bare RuAl(110), Si atom (bonded to 2 N and 2 C) of intact adsorbed SiMe2(NMe2)2, coverage 1.00 per nm² by RPBE ΔSCF on r2SCAN+rVV10 geometries (remark: not checked against measurements; the hole is probably overscreened in this small cell) → core-level Si 2p3/2 binding-energy shift (relative to Si bonded to 2 N and 2 C in gaseous SiMe2(NMe2)2, after adding the adsorbate-free surface's work function) 0.56 eV
bare Ru(0001), Si atom (in C2H6ClSi; bonded to 2 C and Cl, and to 2 Ru of the surface) of reacted SiMe2Cl2 (split into C2H6ClSi (on Ru) and Cl (on Ru)), coverage 0.99 per nm² by RPBE ΔSCF on r2SCAN+rVV10 geometries (remark: not checked against measurements; other products may be lower) → core-level Si 2p3/2 binding-energy shift (relative to Si bonded to 2 C and 2 Cl in gaseous SiMe2Cl2, after adding the adsorbate-free surface's work function) -2.87 eV
clean Mo(110), Si atom (in C3H9Si; bonded to 3 C, and to 3 Mo of the surface) of reacted SiMe3Cl (split into C3H9Si (on Mo) and Cl (on Mo)), at a coverage of 0.89/nm² by r2SCAN ΔSCF on r2SCAN+rVV10 geometries (remark: not checked against measurements; other products may be lower) → core-level Si 2p3/2 binding-energy shift (relative to Si bonded to 3 C and Cl in gaseous SiMe3Cl, after adding the adsorbate-free surface's work function) -2.47 eV, initial-state part of the Si 2p3/2 shift (relative to Si bonded to 3 C and Cl in gaseous SiMe3Cl, after adding the adsorbate-free surface's work function) 0.34 eV, final-state (screening) part of the Si 2p3/2 shift (relative to Si bonded to 3 C and Cl in gaseous SiMe3Cl, after adding the adsorbate-free surface's work function) -2.81 eV
OH-terminated amorphous SiO2 (4.1 OH nm⁻²), Si atom (in C4H10O2Si; bonded to 2 O, and to 2 O of the surface) of the adsorbed product of the step O-H* + O-Si(OEt)3* → (O)2Si(OEt)2* + EtOH (earlier: Si(OEt)4 binds at O-H and loses OEt as EtOH), at a coverage of 0.69/nm² by PBEsol ΔSCF on r2SCAN+rVV10 geometries (remark: not checked against measurements; one small patch, and a learned potential made the glass; the surface is metastable, as it has a lower form; the product may have lower forms) → core-level Si 2p3/2 binding-energy shift (relative to Si bonded to 4 O in gaseous Si(OEt)4) 1.02 eV
hydroxyl-covered (0001) face of alpha-Al2O3 bearing 15.3 bridged OH groups per square nanometre, Si atom (in C2H6Si; bonded to 2 C, and to 2 O of the surface) of the adsorbed product of the step O-H* + O-SiMe2(NMe2)* → (O)2SiMe2* + HNMe2 (earlier: SiMe2(NMe2)2 binds at O-H and loses NMe2 as HNMe2), at a coverage of 0.73/nm² by r2SCAN ΔSCF on r2SCAN+rVV10 geometries (remark: not checked against measurements; the product may have lower forms) → core-level Si 2p3/2 binding-energy shift (relative to Si bonded to 2 N and 2 C in gaseous SiMe2(NMe2)2) -0.75 eV, initial-state part of the Si 2p3/2 shift (relative to Si bonded to 2 N and 2 C in gaseous SiMe2(NMe2)2) -0.12 eV, final-state (screening) part of the Si 2p3/2 shift (relative to Si bonded to 2 N and 2 C in gaseous SiMe2(NMe2)2) -0.63 eV
clean (010)-oriented NiSi surface (Pnma convention, b shorter than a and c), Si atom (in Cl3Si; bonded to 3 Cl, and to Si of the surface) of reacted SiCl4 (split into Cl3Si (on Ni and Si) and Cl (on Si)), at a coverage of 0.89/nm² by r2SCAN ΔSCF on r2SCAN+rVV10 geometries (remark: not checked against measurements; the thin slab distorts; the surface is metastable, as it has a lower form; other products may be lower) → core-level Si 2p3/2 binding-energy shift (relative to Si bonded to 4 Cl in gaseous SiCl4, after adding the adsorbate-free surface's work function) -3.50 eV, initial-state part of the Si 2p3/2 shift (relative to Si bonded to 4 Cl in gaseous SiCl4, after adding the adsorbate-free surface's work function) -0.91 eV, final-state (screening) part of the Si 2p3/2 shift (relative to Si bonded to 4 Cl in gaseous SiCl4, after adding the adsorbate-free surface's work function) -2.59 eV
(111) surface of iridium with 25% of its fcc hollows occupied by oxygen in a 2×2 superstructure, Si atom (in SiH2; bonded to 2 H, and to O and Ir of the surface) of reacted SiH4 (split into SiH2 (on Ir and O) and 2 × H (on Ir)), at a coverage of 0.98/nm² by RPBE ΔSCF on r2SCAN+rVV10 geometries (remark: not checked against measurements; other products may be lower) → core-level Si 2p3/2 binding-energy shift (relative to Si bonded to 4 H in gaseous SiH4, after adding the adsorbate-free surface's work function) -1.56 eV
clean Rh(111), Si atom (bonded to O and 3 C) of intact adsorbed SiMe3(OMe), at a coverage of 1.01/nm² by PBEsol ΔSCF on r2SCAN+rVV10 geometries (remark: not checked against measurements; the hole is probably overscreened in this small cell) → core-level Si 2p3/2 binding-energy shift (relative to Si bonded to O and 3 C in gaseous SiMe3(OMe), after adding the adsorbate-free surface's work function) -0.11 eV